RPBE predicts that the •Si≡O3 defect near the SiO₂/Si(001) interface (3.1 Å into the amorphous SiO2 from interface 1, total charge 0, reaction: Si• + H2 → Si-H + H) (remark: one path at one site in one model; an end point may not be fully relaxed; the products have a lower arrangement; the same calculation in HSE06 missed its lab check) has a reverse barrier of 0.06 eV and an energy of reaction (final minus initial state) of 0.50 eV.
HSE06 on r2SCAN geometries predicts that a Ga atom (bonded to 5 O; to 4 O without the defect; 3.86 Å from the defect) at interstitial H (charge -1; as H on metal; nearest metals Zn at 1.7 Å, Zn at 1.7 Å, In at 3.0 Å, In at 3.2 Å and Ga at 3.3 Å) in amorphous In-Ga-Zn oxide (In:Ga:Zn = 3:1:2) (remark: such values missed their lab check; a learned potential made the glass; the structure isn't a minimum in HSE06; usually not the lowest form at this charge; includes a lasting rearrangement of the glass) has a C_Q (e²qQ/h) of ⁷¹Ga of -37.8 MHz.